DFT results

## γ-selenium(IV) oxide, -3% biaxial strain in (001), no Poisson relaxation
rev-vdW-DF2 results
strain-induced change in total energy: 9.364 meV atom⁻¹
mean in-plane stress (negative in compression): -3.369 GPa

## triclinic C₂H₁₈HgN₂O₁₂S₂ (P1̄), under 1 GPa
evGW0@r2SCAN results
calculated direct band gap: 7.098 eV

## Hf2Ni2AlAs (I-42d), +1% uniaxial strain along [001]
r2SCAN+rVV10 results
volume per atom: 16.6 A^3/atom

## monoclinic HfAl₂F₈ (C2/m)
r²SCAN results
elastic Debye temperature θD: 307.8 K

## orthorhombic C₂N₂S (Cmce)
r2SCAN+D4 results
formation energy per atom: 0.59 eV per atom

## RbMgBiCl6 (P312), at 4.5 GPa
r2SCAN0 results
E_onset (α = 10 μm⁻¹): 6.042 eV
reflectance R at λ = 589 nm: 8.621 %
refractive index n (λ = 589 nm): 1.831
extinction coefficient at 589 nm: 0.000
refractive index n (λ = 193 nm): 2.766
extinction coefficient at 193 nm: 0.799

## tetragonal MgTaIr₂ (P4/mmm)
GGA-PBEsol results
remark: doubtful: the cell is unstable against strain in DFT
elastic stiffness c11: 136.4 GPa
elastic stiffness c12: 307.3 GPa
elastic stiffness c13: 141.3 GPa
elastic stiffness c33: 293.2 GPa
elastic stiffness c44: 89.45 GPa

## orthorhombic HfZr₂TiO₈ (C222), biaxially strained by -3% in the (010) plane
GGA-PBEsol results
d_max from O to its first coordination shell: 2.203 Å
ε⊥ (normal to the (010) plane): 4.347 %